DFT-r2SCAN run on Ga9Ag2Sr3 (Immm) finished: magnetic moment = 0.0 μB per atom